Calculated properties

According to HSE06-D3(BJ)//r²SCAN+rVV10 with a ωB97M-V cluster correction, the etch step (*O)3Sn(OH) + HF(g) + H2O(g) → (*O)3SnF + H2O(g) + H2O(g) (HF replacing OH, with H2O as the proton's relay; Sn in place of the reacting Si atom) on (101)-oriented α-cristobalite SiO2 with 4.9 single surface silanol groups per square nanometer (1.63 nm² cell) (remark: not checked against measurements; a lower adsorbed state, with the proton already passed, may exist) has a co-adsorption energy of both molecules before reaction (negative if bound) of -1.53 eV.